Computed values

[HSE] bismuth zinc vanadium oxide BiZn2VO6 (P-1), Bi_Zn defect, Wyckoff 2i, at 0.28 0.91 0.59 in direct coordinates (remark: further charges may be stable): ε(3+/+) − Ev = 0.93 eV, Ec − ε(3+/+) = 3.11 eV
[r²SCAN] gallium(III) arsenide (GaAs), Be_Ga–V_As center (remark: the host may rearrange around Be_Ga–v_As(-2)): ε(0/2-) − Ev = 0.88 eV
[r2SCAN with HSE06 band edges] Ca3S2Se (P-3m1), V_Ca defect, 1a site at (0, 0, 0): ε(-/2-) − Ev = 0.69 eV, Ec − ε(-/2-) = 2.42 eV
[r2SCAN with HSE06 band edges] cadmium zinc selenide CdZn4Se5 (R3m), V_Se defect, 3a site at (0, 0, 0.64): ε(2+/0) − Ev = 0.28 eV, Ec − ε(2+/0) = 1.62 eV
[r2SCAN with HSE06 band edges] Cu2AlBS4 (I-4), Mg on Cu's site, site 2c at 0 0.5 0.25 (remark: further charges may be stable): ε(+/-) − Ev = 2.74 eV, Ec − ε(+/-) = 0.26 eV
[PBE0] bixbyite indium sesquioxide, Ga_In–V_In center (remark: Ga_In–v_In(+2) can rearrange into a lower defect; the host may rearrange around Ga_In–v_In(+2); the host may rearrange around Ga_In–v_In(+1)): ε(2+/+) − Ev = 0.93 eV
[HSE] molybdenite (molybdenum(IV) sulfide) (P63/mmc), O_S–V_Mo center: ε(0/-) − Ev = 0.19 eV, Ec − ε(0/-) = 1.24 eV, ε(-/2-) − Ev = 0.77 eV, Ec − ε(-/2-) = 0.67 eV
[HSE] tungsten molybdenum selenide W7MoSe16 (P-6m2), H_i defect: ε(+/0) − Ev = 1.17 eV, Ec − ε(+/0) = 0.31 eV
[DD-RSH-CAM] yttrium copper antimonide Y3Cu3Sb4 (I-43d), H_i defect: ε(+/0) − Ev = 0.42 eV, Ec − ε(+/0) = 0.00 eV
[r²SCAN] monoclinic hafnium dioxide, Lu_Hf–Mg_Hf center (remark: the host may rearrange around Lu_Hf–Mg_Hf(0); the host may rearrange around Lu_Hf–Mg_Hf(-1)): ε(0/-) − Ev = 0.36 eV
[r²SCAN] C (Fd-3m), As on C's site next to Si on C's site: ε(+/-) − Ev = 3.95 eV
[HSE] copper beryllium tin sulfide Cu2BeSnS4 (I-42m), V_Cu defect: ε(0/-) − Ev = 0.08 eV, Ec − ε(0/-) = 1.07 eV
[r2SCAN with HSE06 band edges] fergusonite lanthanum niobate, H_i defect: ε(+/-) − Ev = 3.94 eV, Ec − ε(+/-) = 1.43 eV
[DD-RSH-CAM] magnesium niobium nitride Mg2NbN3 (C2/c), V_N defect, 8f (0.16, 0.43, 0.07) (remark: further charges may be stable): ε(3+/2+) − Ev = 0.71 eV, Ec − ε(3+/2+) = 2.09 eV, ε(2+/+) − Ev = 1.22 eV, Ec − ε(2+/+) = 1.58 eV
[DD-RSH-CAM] copper zinc gallium selenide CuZnGaSe3 (Cm), Al_Zn defect: ε(+/0) − Ev = 1.71 eV, Ec − ε(+/0) = 0.01 eV
[HSE] Mo2S3Se (P3m1), V_Se defect: ε(0/-) − Ev = 1.04 eV, Ec − ε(0/-) = 0.13 eV
[r2SCAN with HSE06 band edges] calcium zinc oxide Ca5ZnO6 (C2/m), Zn_i defect (remark: further charges may be stable): ε(2+/+) − Ev = 3.50 eV, Ec − ε(2+/+) = 1.65 eV, ε(+/0) − Ev = 3.81 eV, Ec − ε(+/0) = 1.34 eV
[HSE] Mg3SeS2 (Immm), V on Mg's site, site 4i at 0 0 0.33: ε(+/0) − Ev = 0.97 eV, Ec − ε(+/0) = 2.25 eV
[HSE] strontium magnesium platinum oxide Sr3MgPtO6 (R-3c), V_O defect (remark: further charges may be stable): ε(2+/+) − Ev = 0.35 eV, Ec − ε(2+/+) = 4.14 eV, ε(+/0) − Ev = 1.37 eV, Ec − ε(+/0) = 3.12 eV
[r2SCAN+rVV10 with HSE06 band edges] iodosyl sulfate (SI2O6) (C2/c), H_i defect: ε(+/-) − Ev = 1.92 eV, Ec − ε(+/-) = 1.16 eV
[r2SCAN with HSE06 band edges] SrSiN2 (P21/c), interstitial Si (remark: further charges may be stable): ε(4+/2+) − Ev = 0.69 eV, Ec − ε(4+/2+) = 3.38 eV, ε(2+/+) − Ev = 1.94 eV, Ec − ε(2+/+) = 2.13 eV, ε(+/0) − Ev = 2.54 eV, Ec − ε(+/0) = 1.53 eV
[HSE] alpha-calcium fluoride, La_Ca–Y_Ca center (remark: the host may rearrange around La_Ca–Y_Ca(-1); the host may rearrange around La_Ca–Y_Ca(-2); at or just beyond a band edge in HSE06): ε(-/2-) − Ev = 9.52 eV, Ec − ε(-/2-) = -0.07 eV
[r2SCAN with HSE06 band edges] CuSe7SiTb3 (P63), V_Tb defect (remark: further charges may be stable; 4f levels left out): ε(+/-) − Ev = 0.41 eV, Ec − ε(+/-) = 1.94 eV, ε(2-/3-) − Ev = 1.04 eV, Ec − ε(2-/3-) = 1.31 eV
[r2SCAN with HSE06 band edges] As3Be2PSi2 (C2), Al_Si defect: ε(0/-) − Ev = 0.05 eV, Ec − ε(0/-) = 1.56 eV
[HSE] O12S3Sn2 (P-1), N_O defect, Wyckoff 2i, at 0.31 0.77 0.03 in direct coordinates: ε(+/0) − Ev = 0.86 eV, Ec − ε(+/0) = 3.76 eV, ε(0/-) − Ev = 1.28 eV, Ec − ε(0/-) = 3.34 eV
[r2SCAN with HSE06 band edges] hexagonal GaInO3, Ga_i defect (remark: further charges may be stable): ε(3+/+) − Ev = 2.83 eV, Ec − ε(3+/+) = 0.45 eV
[r2SCAN with HSE06 band edges] BaLa2PtO5 (P4/mbm), La vacancy (remark: further charges may be stable): ε(2-/3-) − Ev = 0.83 eV, Ec − ε(2-/3-) = 2.84 eV
[r2SCAN with HSE06 band edges] CdN3O6Tl (R3), Tl_i defect: ε(+/0) − Ev = 2.51 eV, Ec − ε(+/0) = 1.35 eV
[r2SCAN with HSE06 band edges] SrV2O6 (C2/m), Sr vacancy (remark: The perfect crystal gains by a distortion that a defect or a carrier set off in another calculation, so it is probably unstable at 0 K, and these numbers are for the undistorted form): ε(4+/3+) − Ev = 0.50 eV, Ec − ε(4+/3+) = 3.50 eV, ε(3+/2+) − Ev = 1.38 eV, Ec − ε(3+/2+) = 2.62 eV, ε(2+/2-) − Ev = 1.51 eV, Ec − ε(2+/2-) = 2.49 eV
[HSE] AgIn3P2Se2 (P-4m2), P on Se's site: ε(0/-) − Ev = 0.75 eV, Ec − ε(0/-) = 0.19 eV
[HSE] zirconium orthosilicate (ZrSiO4) (I41/amd), Al_Si–N_O center (remark: the host may rearrange around Al_Si–N_O(+2)): ε(3+/2+) − Ev = 2.05 eV, Ec − ε(3+/2+) = 4.40 eV, ε(2+/-) − Ev = 2.26 eV, Ec − ε(2+/-) = 4.19 eV
[r2SCAN+rVV10 with HSE06 band edges] BaTe2F10 (C2/c), interstitial H: ε(+/-) − Ev = 3.91 eV, Ec − ε(+/-) = 2.65 eV